Relaxed structures from a DFT study of the aqueous cleavage of the Si-O bond of Si(OH)3-OSi(OH)2F (a cluster model of SiO2) by F⁻; 3 further explicit waters

They can include metastable forms and fragments. Learned potentials proposed many of the starting structures.

The reactants' complex (2 F, 11 H, 9 O and 2 Si atoms, charge -1, singlet), relaxed in B3LYP-D4 in a continuum of water:
24
pbc="F F F"
O 0.95 -1.483 -1.224
Si 1.769 -0.785 -0.007
O 1.311 -1.285 1.458
F 3.313 -1.212 -0.17
O 1.735 0.824 -0.169
Si 0.998 2.266 0.092
O -0.001 2.565 -1.161
O 0.276 2.265 1.546
O 2.099 3.473 0.175
F -0.687 0.019 2.272
O -1.114 -2.992 -0.576
O -2.292 -0.731 0.397
O -1.238 0.316 -1.937
H 0.229 -2.14 -0.987
H 0.506 -0.817 1.857
H -0.512 1.779 -1.504
H -0.137 1.407 1.871
H 2.508 3.783 -0.646
H -1.638 -2.262 -0.159
H -0.943 -3.626 0.137
H -1.732 -0.417 1.166
H -3.215 -0.668 0.684
H -0.468 -0.283 -1.983
H -1.716 0.004 -1.133

The products' complex (2 F, 11 H, 9 O and 2 Si atoms, charge -1, singlet), relaxed in B3LYP-D4 in a continuum of water:
24
pbc="F F F"
O -0.839 0.001 2.44
Si -0.751 -1.446 1.68
O -2.097 -1.664 0.724
F -0.907 -2.489 2.915
O 0.534 -1.727 0.813
Si -0.397 -0.376 -2.318
O 0.403 -1.643 -1.725
O -1.689 0.021 -1.395
O 0.486 0.952 -2.615
F -0.919 -0.809 -3.781
O 2.608 -0.105 0.85
O 1.571 2.015 -0.399
O -1.002 2.001 0.614
H -0.882 0.791 1.837
H -2.968 -1.535 1.13
H 0.47 -1.721 -0.7
H -1.988 -0.639 -0.723
H 0.931 1.392 -1.841
H 2.846 0.064 1.774
H 1.823 -0.734 0.889
H 2.026 1.273 0.093
H 2.208 2.742 -0.46
H -1.392 1.489 -0.123
H -0.073 2.146 0.32

An intermediate (2 F, 11 H, 9 O and 2 Si atoms, charge -1, singlet), relaxed in B3LYP-D4 in a continuum of water:
24
pbc="F F F"
O 0.425 2.29 -1.455
Si -0.848 1.54 -0.779
O -1.406 2.453 0.45
F -1.996 1.56 -1.929
O -0.611 0.008 -0.408
Si 0.05 -1.09 0.74
O 1.22 0.032 1.221
O 0.404 -2.18 -0.502
O -1.426 -1.188 1.557
F 0.718 -2.238 1.895
O 2.686 0.958 -0.951
O -2.966 0.977 2.062
O 1.976 -1.213 -2.532
H 1.319 1.868 -1.317
H -2.039 1.998 1.069
H 1.785 -0.294 1.937
H 0.809 -2.998 -0.181
H -1.397 -1.786 2.318
H 2.546 0.204 -1.572
H 2.309 0.627 -0.103
H -2.469 0.134 1.894
H -3.851 0.829 1.696
H 1.404 -0.908 -3.253
H 1.356 -1.582 -1.855
